DFT results

rev-vdW-DF2 run on Ir(cyclo[C(CHCH3)CHCHCHCH])(cod) adsorbed on Ir(211), cod: 1,5-cyclooctadiene finished: shortest Ir_ads–Ir_surf distance = 2.63 Å, nearest surface Ir distance from adsorbate C = 2.11 Å, r_max(Ir–C), adsorbate-internal bonds = 2.16 Å, max. C-C bond length (adsorbate) = 1.54 Å
DD-r2SCAN run on monoclinic ZrO2 (P21/c), Pd on Zr's site, in its lowest form at each charge (remark: not checked against measurements) finished: relaxation volume at charge -1, Fermi level at the top of the valence band = 3.7 Å^3, relaxation volume ΔV_rel of the -1 charge state, Fermi energy at the conduction band edge = 3.4 Å^3